Simulation summary

When the band of the N-H stretch of hydrogen-bonded NH bonded to two Si (the lower in wavenumber of 2 such; one mode per cell) at the reacting site after the step N-H* + SiHCl3 → N-SiHCl2* + HCl on β-phase Si$_{3}$N$_{4}$ (0001) surface with areal densities of 6.0 NH$_{2}$/nm² and 6.0 NH/nm² (1.5 nm² cell) is calculated with r2SCAN+rVV10 (remark: not checked against measurements; the product may have lower forms), the I$_{IR}$ per cell (E ⊥ surface) is 73 km/mol. When the band of the Ge-H stretch of GeH bonded to three Si (one mode per cell) at the reacting site after the step H2O(g) → OH* + H* (at the two atoms of one dimer (bare Si and bare Ge)) on otherwise H-covered Si(001)-2×1 (2.4 nm² cell) is calculated with r2SCAN+rVV10 (remark: not checked against measurements; the product may have lower forms), the I$_{IR}$ per cell (E ⊥ surface) is 25 km/mol. We ran PBEsol on the band of the rock of CH3 bonded to N (mixed with the rock of CH3 bonded to C; rock of CH2 bonded to C and N; the lower in wavenumber of 2 such; 4 modes per cell) at the reacting site before the step (O)2Hf(NEtMe)2* + H2O → (O)2Hf(NEtMe)(OH)* + HNEtMe (earlier: Hf(NEtMe)4 binds at O-H and loses NEtMe as HNEtMe, then the grafted group loses NEtMe as HNEtMe to another O-H) on amorphous SiO$_{2}$ with a surface OH density of 4.1 nm⁻² (1.5 nm² cell) (remark: not checked against measurements; one small patch, and a learned potential made the glass) and found that its I$_{IR}$ per cell (E ⊥ surface) is 4.8 km/mol. We ran rev-vdW-DF2 on the band of the O-H stretch of OH bonded to two Zn (one mode per cell) at the reacting site before the step O-H* + Si(OEt)4 → O-Si(OEt)3* + EtOH on amorphous InGaZnO$_{4}$ with a surface OH density of 6.9 nm⁻² (1.2 nm² cell) (remark: not checked against measurements; one small patch, and a learned potential made the glass) and found that its I$_{IR}$ per cell (E ⊥ surface) is 14 km/mol.